compound, case, method, remark, core-level C 1s binding-energy shift (relative to C bonded to 2 C and S in gaseous PhSH) [eV]
α-cristobalite SiO₂(101) surface with 4.9 single silanol groups per nm², "C atom (in a molecule with no bond to the surface; bonded to 2 C and S) of intact adsorbed PhSH, surface coverage 0.61 nm⁻²", HSE06 ΔSCF on r²SCAN+rVV10 geometries, not checked against measurements, 0.00